With HLE16, we obtain for HRhS2 (No. 31) (-1.6% biaxial strain in the (010) plane) a theoretical bandgap energy of 0.38 eV.